First-principles data

Compound; Space group; System; Method; Result
UIr3B2; #191; +1.5% uniaxial strain along [0001]; r2SCAN meta-GGA; "N(E) within ~0.2 eV of EF 0.446 states/eV per atom; spin polarization ratio near the Fermi energy 48.32 %; maximum atom-resolved spin moment 2.092 Bohr magnetons; E_strained − E_unstrained 2.634 meV per atom; longitudinal stress in uniaxial tension (+) or compression (−) 4.501 GPa"
Pb2CGe; R3m; +1.5% uniaxial strain along [0001]; r2SCAN meta-GGA; "N(E) within ~0.2 eV of EF 0.243 states/eV per atom; mean carrier speed at the Fermi energy 5.861 10⁵ m/s; E_strained − E_unstrained 1.649 meV per atom; longitudinal stress in uniaxial tension (+) or compression (−) 1.290 GPa"